Sc2BiO4Br [No. 123]
functional: MACE-MPA-0 (machine-learned potential)
min. optical phonon freq. at Γ (imag. as negative): 27.77 1/cm

Tl2FeGeTe4 [No. 121]
functional: SevenNet-l3i5 (machine-learned potential)
min. optical phonon freq. at Γ (imag. as negative): 16.83 1/cm

AlBCO [P3m1]
functional: rev-vdW-DF2
min. optical phonon freq. at Γ (imag. as negative): 135.6 1/cm

TiSiO4 [No. 26]
functional: rigid-ion Morse (force field)
min. optical phonon freq. at Γ (imag. as negative): 28.89 1/cm

TiNiSi4 [No. 166]
functional: SevenNet-l3i5 (machine-learned potential)
min. optical phonon freq. at Γ (imag. as negative): 137.8 1/cm

SbVC2 [R3m]
functional: PBE+D3(BJ)
min. optical phonon freq. at Γ (imag. as negative): 92.44 1/cm

Fe2Co3Ga [No. 123]
functional: PBEsol
min. optical phonon freq. at Γ (imag. as negative): 145.6 1/cm

TiMoAl6 [No. 12]
functional: PBE
min. optical phonon freq. at Γ (imag. as negative): 165.4 1/cm

Cu2WP2Cl2 [No. 42]
functional: SevenNet-0+D3(BJ) (machine-learned potential)
min. optical phonon freq. at Γ (imag. as negative): 48.66 1/cm

ordered Mg0.6Zn0.4O [No. 12]
functional: PBE
min. optical phonon freq. at Γ (imag. as negative): 132.6 1/cm

Fe2Ni3Al5 [No. 12]
functional: EAM (force field)
min. optical phonon freq. at Γ (imag. as negative): 70.50 1/cm

Fe2CoPd [No. 123]
functional: PBE
min. optical phonon freq. at Γ (imag. as negative): 112.5 1/cm